Simulation summary

r²SCAN run on H interstitial in amorphous In-Sn-Zn-O (In:Sn:Zn = 4:1:1), -1 charge state, H–In bond lengths 1.84 Å and 1.91 Å, shortest H···O distance 2.23 Å (remark: a learned potential made the glass; this method's wavenumbers just missed their lab check) finished: highest H vibrational frequency in the harmonic approximation = 1526 cm⁻¹, QTAIM charge of H = -0.39 e